Computed values

At the r²SCAN+rVV10//rev-vdW-DF2 level, SiCl3OCH(CH3)2/C49-TiSi2(021) (Si-terminated, a < c < b) (remark: the same calculation in rev-vdW-DF2 missed its lab check) shows an E_ads (negative if bound) of -0.55 eV and a formation energy with respect to gaseous CH4, H2O, SiH4, HCl and H2 of -1.77 eV. At the B2GP-PLYP-D3(BJ)//ωB97X-D3(BJ) level, the gas-phase dissociative ionization e⁻ + i-C3F7OCH3 → (CF3)2CFOCH2 + H⁺ + 2 e⁻ (parent molecule: heptafluoroisopropyl methyl ether) (remark: this method's mean absolute error is over its lab check's limit) shows a thermochemical threshold at 0 K of 17.74 eV. At the DFT-r2SCAN level, a Ga atom (bonded to 4 O; 3.77 Å from the defect) at an O vacancy (charge +2; the missing O was bonded to 1 Ga and 3 Zn; nearest metals Ga at 2.1 Å, Zn at 2.2 Å, Zn at 2.4 Å, Zn at 3.1 Å and Zn at 3.1 Å) in a-Ga-Zn-O (cation ratio Ga:Zn = 1:2) (remark: such values missed their lab check; a learned potential made the glass) shows a NQCC C_Q for Ga-71 of 21.1 MHz and an EFG asymmetry parameter η of 0.44. According to PBEsol ΔSCF on r²SCAN geometries, a nitrogen atom occupying an oxygen lattice site in ordered Hf0.5Zr0.5O2 [Pc] (polar orthorhombic phase, Hf and Zr in alternate (001) planes, charge +1, on the O site with 2 Hf at 2.04 to 2.13 Å and 1 Zr at 2.17 Å, atom: Hf with 6 O at 2.03 to 2.18 Å and 1 N at 2.20 Å, 2.2 Å from the defect) (remark: such values missed their lab check, which had only other elements; the frozen core may make Hf's shifts 10 to 20% too large) has a Hf 4f core-level shift relative to the perfect crystal of -0.13 eV. According to scalar-relativistic r²SCAN, an isolated pair of neutral Ni and Pb atoms (lowest electronic state found) has a HOMO energy at 1.4 Å of -4.31 eV, a HOMO energy at 1.5 Å of -4.05 eV, a HOMO energy at 1.6 Å of -4.28 eV, a HOMO energy at 1.8 Å of -4.58 eV, a HOMO energy at 2 Å of -4.31 eV and a HOMO energy at 2.2 Å of -4.29 eV. According to DFT-r2SCAN, interstitial H near the interface of amorphous Al2O3 on amorphous InGaZn4O7 (1.5 Å into the amorphous Al2O3 from interface 2, bonded to 1 O at charge +1, bonded to 2 Al at charge -1) (remark: one site in one model; one charge is only metastable; its depth differs with its charge; the same calculation in HSE06 missed its lab check) has a (+1/0) charge transition level above the VBM of amorphous InGaZn4O7 of 4.27 eV and a (+1/-1) charge transition level above the VBM of amorphous InGaZn4O7 of 2.47 eV. At the DFT (LDA) level, titanium-doped HfO2 in the polar Pca2_1 phase, Ti on 3.12% of cation sites (zero stress, single Hf31TiO64 SQS, single domain, axis 1 ∥ long axis, axis 3 ∥ P (fluorite reference)) (remark: not checked against measurements) shows an elastic constant C11 of 425 GPa, an elastic constant C22 of 417 GPa, an elastic constant C33 of 402 GPa, an elastic constant C23 of 139 GPa, an elastic constant C13 of 131 GPa and an elastic constant C12 of 169 GPa. At the DFT-r2SCAN level, carbon in an interstitial position in α-quartz silicon(IV) oxide [P3221] (charge -2, atom: O with 1 C at 1.45 Å and 1 Si at 1.72 Å, part of the defect) shows a ground-state q_Bader(O) of -1.34 e and an O Bader charge variation ΔQ with respect to the perfect lattice of 0.28 e. According to r²SCAN+rVV10, hydroxylated β-Ga2O3(010), with 5.8 terminal OH and 5.8 bridging OH per nm², after adsorbing 2.9 HCl per nm² (1.37 nm² cell) has a highest occupied energy level in the top half of the slab with respect to vacuum of -7.25 eV and an E_CBM − E_vac for the slab's top half of -3.79 eV. According to r²SCAN-D4//PBE0-D3(BJ), the gas-phase reaction AsMe2(SiMe3) → AsMe2 + SiMe3 has a BDE at 298 K of 256.8 kJ/mol. According to binary-encounter-Bethe (BEB) theory on Hartree-Fock orbitals with an ωB97M-V threshold, gaseous S(OH)2 (name: dihydroxosulfur) (remark: not checked against measurements) has a rate coefficient for ionization by electron impact (Maxwell–Boltzmann distribution, k_BT_e = 2 eV) of 2e-16 m³/s, a rate coefficient for ionization by electron impact (Maxwell–Boltzmann distribution, k_BT_e = 3 eV) of 1.4e-15 m³/s, a rate coefficient for ionization by electron impact (Maxwell–Boltzmann distribution, k_BT_e = 5 eV) of 8.5e-15 m³/s and a rate coefficient for ionization by electron impact (Maxwell–Boltzmann distribution, k_BT_e = 10 eV) of 4.3e-14 m³/s. At the DFT (LDA) level, silicon-doped HfO2 in the polar Pca2_1 phase, Si on 6.25% of cation sites (zero stress, single Hf30Si2O64 SQS, lowest-energy unconstrained switching path found, 32 f.u. reversed) (remark: not checked against measurements; the path passes a structure below both polar states) shows an energy barrier to polarisation reversal, ΔEb of 12.5 meV per formula unit.